Simulation summary

When a (100) slab of Cd2HfO4 [C2/m, no. 12] is calculated with r2SCAN, the IP is 6.01 eV.

We ran r2SCAN+rVV10 on a (210) slab of HgCl2 [Pnma, no. 62] and found that its IP is 8.02 eV.

We ran r2SCAN+U on the (2-21) surface of ZnNi9O10 [P-1] and found that its IP is 5.15 eV.

When a (110) slab of β-NaAlO2 is calculated with r2SCAN, the IP is 3.97 eV.

We ran r2SCAN+U on a (10-1) slab of Mg5ZnO6 [C2/m, no. 12] and found that its IP is 5.04 eV.

We ran r2SCAN+rVV10 on a (001) slab of Ge2TeS [P21/m, no. 11] and found that its IP is 4.38 eV.

We ran r2SCAN on a (010) slab of Ag2ZnSiO4 [Pc, no. 7] and found that its IP is 5.68 eV.

We ran r2SCAN on the (11-1) surface of Ag3VO4 [C2/c] and found that its IP is 5.75 eV.